Simulation summary

We ran DFT (PBEsol) on Ta_ads on Si-terminated C40-TaSi₂(101̄1) (lowest-energy displacement pattern found for the top atoms in the termination's own unit cell) (remark: not checked against measurements; its lowest form is Ta on Si's site plus Si adatom) and found that its effective formation energy at 300 °C relative to the stoichiometric bulk crystal is 1.41 eV. When Alᵢ in Al₃Zr₄ (P6/mmm) is calculated with RPBE (remark: not checked against measurements), the effective energy of formation of the defect at 300 °C, stoichiometric crystal is 3.94 eV. We ran r2SCAN meta-GGA on Si_Ru–V_Ru defect complex in ruthenium monosilicide (RuSi) (Pm3̄m) (remark: this method missed its lab check on diffusion in compounds; may depend on the cell's size) and found that its effective energy of formation of the defect at 300 °C, stoichiometric crystal is 3.01 eV. We ran DFT (PBEsol) on the Pd adatom on Pd/Si-terminated Fe2P-type Pd2Si(10-10) (ideal cut, lowest-energy termination) (remark: not checked against measurements; the crystal distorts easily, so it may depend on the cell) and found that its effective formation energy at 300 °C relative to the stoichiometric bulk crystal is 0.30 eV. We ran r2SCAN meta-GGA on the vacancy left by removing one Ni atom from the Ni/Si-terminated (010) surface of MnP-type NiSi (non-reconstructed surface) (remark: not checked against measurements; its lowest form is Si vacancy plus Ni vacancy plus Si on Ni's site plus Ni adatom; a lower form of the defect may exist; this ideal face wouldn't be stable in equilibrium) and found that its effective formation energy at 300 °C relative to the stoichiometric bulk crystal is 0.18 eV. We ran RPBE on the vacancy left by removing one Hf atom from the Hf/Si-terminated (101) surface of CuAl₂-type Hf₂Si (bulk-terminated, minimum-surface-energy termination) (remark: not checked against measurements; this ideal face wouldn't be stable in equilibrium) and found that its effective formation energy at 300 °C relative to the stoichiometric bulk crystal is 0.52 eV. When the silicon vacancy on the (112̄0)-oriented surface of R3̄m-structured CaSi₂ with both Ca and Si in the terminating layer (lowest-energy displacement pattern found for the top atoms in the termination's own unit cell) is calculated with DFT (PBEsol) (remark: not checked against measurements; may include the magnetism of the slab's underside; this form of the face wouldn't be stable in equilibrium), the effective formation energy at 300 °C relative to the stoichiometric bulk crystal is 0.22 eV. We ran DFT (PBEsol) on interstitial Al in Zr3Al (Pm-3m) (remark: not checked against measurements) and found that its effective energy of formation of the defect at 300 °C, stoichiometric crystal is 4.03 eV. When the vacancy left by removing one Ca atom from the Ca/Si-terminated (001) surface of CrB-type CaSi (non-reconstructed surface) is calculated with DFT (PBEsol) (remark: not checked against measurements; its lowest form is Si vacancy plus Si on Ca's site; may not be converged with the cell's size; this ideal face wouldn't be stable in equilibrium), the effective formation energy at 300 °C relative to the stoichiometric bulk crystal is 0.86 eV. We ran DFT (PBEsol) on Alᵢ in Al₃Ru₂ (I4/mmm) (remark: not checked against measurements; uses lower magnetic states in which it wasn't relaxed) and found that its effective energy of formation of the defect at 300 °C, stoichiometric crystal is 5.14 eV. When Al_Y–V_Y defect complex in YAl₂ (Fd3̄m) is calculated with DFT (PBEsol) (remark: the same calculation in r2SCAN missed its lab check on diffusion in compounds), the effective energy of formation of the defect at 300 °C, stoichiometric crystal is 3.71 eV. When the Cu vacancy on Al-terminated C2/m CuAl(11-1) (reconstructed within the 1×1 surface cell to the lowest energy found, bulk cell angle β = 125°) is calculated with DFT (PBEsol) (remark: not checked against measurements; its lowest form is Al vacancy plus Al on Cu's site; this form of the face wouldn't be stable in equilibrium), the effective formation energy at 300 °C relative to the stoichiometric bulk crystal is -0.08 eV. We ran RPBE on the Ti adatom on Al-terminated L10 TiAl(111) (ideal cut, lowest-energy termination) (remark: not checked against measurements; may include the magnetism of the slab's underside; uses lower magnetic states in which it wasn't relaxed; this ideal face wouldn't be stable in equilibrium) and found that its effective formation energy at 300 °C relative to the stoichiometric bulk crystal is -0.10 eV. When the Al vacancy on Al-terminated L12 Al3Zr(110) (bulk-terminated, minimum-surface-energy termination) is calculated with r2SCAN meta-GGA (remark: not checked against measurements), the effective formation energy at 300 °C relative to the stoichiometric bulk crystal is 0.38 eV. When an extra Al atom adsorbed on the terminating Al/Ni layer of CsCl-type NiAl(211) (non-reconstructed surface) is calculated with r2SCAN meta-GGA (remark: not checked against measurements), the effective formation energy at 300 °C relative to the stoichiometric bulk crystal is 0.25 eV. We ran DFT (PBEsol) on Si_ad on Si-terminated ZrSi(010) (CrB type) (bulk-terminated, minimum-surface-energy termination) (remark: not checked against measurements) and found that its effective formation energy at 300 °C relative to the stoichiometric bulk crystal is 0.60 eV.